DFT results

compound, symmetry, case, theory, remark, highest stable defect charge state [e]
ferroelectric LiTaO3, R3c, interstitial Ag, HSE06, a lower state may be missing; the carriers may be the host's own; a charge may not be stable; a further charge may be stable; this method missed its lab check, 5